Within r²SCAN shifted to the HSE06 gap, LaSiBO5 stillwellite (P3_121) is found to have a refractive index at 589 nm (across c) of 1.74 and a refractive index at 589 nm (along c) of 1.75.

Within r²SCAN+rVV10 shifted to the HSE06 gap, orthorhombic PbBi2S4 (Pnma) is found to have a refractive index at 589 nm (along a) of 4.50, a refractive index at 589 nm (along b) of 4.61 and a refractive index at 589 nm (along c) of 4.54.

Within r²SCAN+rVV10 shifted to the HSE06 gap, trigonal Cs3HI2 (P-3m1) is found to have a refractive index at 589 nm (across c) of 1.74 and a refractive index at 589 nm (along c) of 1.76.

Within r²SCAN shifted to the HSE06 gap, Pr5Si2O8(SeO3)3F (P-1) is found to have a refractive index at 589 nm (at 45° from a) of 1.87, a refractive index at 589 nm (at 54° from a) of 1.89 and a refractive index at 589 nm (at 30° from c) of 1.91.

triclinic Gd6IrCl10 (P-1) was studied in r²SCAN+rVV10 shifted to the HSE06 gap, where its refractive index at 589 nm (at 42° from b) equals 2.17, its refractive index at 589 nm (at 48° from c) equals 2.24 and its refractive index at 589 nm (at 32° from a) equals 2.48.

Within r²SCAN shifted to the HSE06 gap, RbAg2F3 (Pmmn) is found to have a refractive index at 589 nm (along a) of 1.72, a refractive index at 589 nm (along b) of 1.72 and a refractive index at 589 nm (along c) of 1.76.

Within r²SCAN+rVV10 shifted to the HSE06 gap, orthorhombic Cs2Pt3NpS6 (Fmmm) is found to have a refractive index at 589 nm (along a) of 3.25, a refractive index at 589 nm (along b) of 2.56 and a refractive index at 589 nm (along c) of 3.41.

tetragonal ErZnAsO (P4/nmm) was studied in r²SCAN shifted to the HSE06 gap, where its refractive index at 589 nm (across c) equals 3.53 and its refractive index at 589 nm (along c) equals 3.19.

triclinic C20H40CuN6O8 (P-1) was studied in r²SCAN+rVV10 shifted to the HSE06 gap, where its refractive index at 589 nm (at 23° from b) equals 1.52, its refractive index at 589 nm (at 5° from c) equals 1.67 and its refractive index at 589 nm (nearly perpendicular to the bc plane) equals 1.68.

monoclinic Sc2O2(SeO3) (P2_1/c) was studied in r²SCAN shifted to the HSE06 gap, where its refractive index at 589 nm (along b) equals 1.90, its refractive index at 589 nm (along a) equals 1.93 and its refractive index at 589 nm (perpendicular to the ab plane) equals 1.98.

In experiments on PbZrO3 (Pbam), the refractive index is 2.2 (at 589 nm, greatest principal value) and the refractive index is 2.16 (at 589 nm, least principal value). orthorhombic PbZrO3 (Pba2) was studied in r²SCAN shifted to the HSE06 gap, where its refractive index at 589 nm (along a) equals 2.36, its refractive index at 589 nm (along b) equals 2.38 and its refractive index at 589 nm (along c) equals 2.36.

orthorhombic Zn4As2Se (Cmcm) was studied in r²SCAN shifted to the HSE06 gap, where its refractive index at 589 nm (along a) equals 3.78, its refractive index at 589 nm (along b) equals 4.23 and its refractive index at 589 nm (along c) equals 4.18.